crystal  symmetry  case  functional  result
HfMoO5  I4mm, #107  cell parameters taken from WMoO5  PBE  mean distance to the nearest neighbour 1.827 Å; mean distance from the Hf site to its 5 nearest neighbours 1.969 Å
BaSrIn2O5  Cc, #9  +1.5% uniaxial deformation along [100], cell otherwise fixed  PBE  mean distance to the nearest neighbour 2.220 Å; shortest distance from In to its first shell of neighbours 2.053 Å; longest distance from In to its first shell of neighbours 2.396 Å
indium(III) iodide  -  two-dimensional crystal  PBEsol  mean distance to the nearest neighbour 2.914 Å; height between the outermost atoms 3.395 Å; lattice constant a 7.249 Å; mean distance from the I site to its 2 nearest neighbours 2.914 Å
Ag2H2OSe  Pm  +1.5% shear strain between [010] and [100]  PBEsol  mean distance to the nearest neighbour 1.566 Å; shortest distance from Ag to its first shell of neighbours 2.169 Å; longest distance from Ag to its first shell of neighbours 2.354 Å
ZnCdPbO3  P4mm, #99  cell parameters taken from ZnCdSnO3  r²SCAN+rVV10  mean distance to the nearest neighbour 2.138 Å; mean distance from the Pb site to its 4 nearest neighbours 2.334 Å
Pd3Fe  Pm-3m, #221  cell parameters taken from Co3Fe  PBEsol  mean distance to the nearest neighbour 2.466 Å; mean distance from the Pd site to its 12 nearest neighbours 2.466 Å
indium oxychloride  -  two-dimensional crystal  PBEsol  mean distance to the nearest neighbour 2.273 Å; height between the outermost atoms 5.608 Å; lattice constant a 3.521 Å; lattice constant b 4.111 Å; mean distance from the In site to its 4 nearest neighbours 2.190 Å
Co2NiAl  I4/mmm, #139  under +0.75% shear between [100] and [001]  PBEsol  mean distance to the nearest neighbour 2.484 Å; shortest distance from Ni to its first shell of neighbours 2.484 Å; longest distance from Ni to its first shell of neighbours 2.503 Å
Mg2SnSiO6  R3, #146  cell parameters taken from Mg2GeSiO6  PBE  mean distance to the nearest neighbour 1.858 Å; mean distance from the Sn site to its 6 nearest neighbours 2.051 Å
CrPdOSe  Cm, #8  under +1.12% shear between [010] and [100]  LDA  mean distance to the nearest neighbour 2.058 Å; shortest distance from Se to its first shell of neighbours 2.334 Å; longest distance from Se to its first shell of neighbours 2.423 Å
Al6Te3SeS2  -  two-dimensional crystal  PBE  mean distance to the nearest neighbour 2.481 Å; height between the outermost atoms 5.418 Å; lattice constant a 3.892 Å; lattice constant b 20.07 Å; mean distance from the Al site to its 4 nearest neighbours 2.551 Å
PbZnSSe  P3m1, #156  cell parameters taken from PbCdSSe  PBEsol  mean distance to the nearest neighbour 2.551 Å; mean distance from the Zn site to its 4 nearest neighbours 2.540 Å